Computed values

Q: What does r²SCAN give for RuNi4Al5 [P4/mmm]?
A: The atomic volume is 12.1 Å3/atom.

Q: What does r²SCAN give for Ti3VC2N2 [#166]?
A: The density is 5.374 g/cm³, the mean NN distance is 2.107 Å, the lattice parameter a is 2.998 Å, the lattice parameter c is 29.37 Å and the mean distance d_avg of the 6 nearest atoms from the V site is 2.097 Å.